Computed values

zinc-blende ZnSe (F-43m), Cu on Zn's site, charge -1, atom: Se with 1 Cu at 2.41 Å and 3 Zn at 2.42 Å, 2.4 Å from the defect | DFT (r2SCAN) | net Bader charge on Se in the ground state: -0.77 e | change in Se Bader charge relative to the perfect crystal: 0.03 e